DFT results

| crystal | symmetry | theory | remark | mixing enthalpy with respect to I4mm Cs2GeCl5I and I4mm Cs2GeBr5I [meV per atom] |
|---|---|---|---|---|
| Cs2GeBr4ClI | I4mm, no. 107 | AM05 | doubtful: it includes the strain energy of another functional's geometry | 1.395 |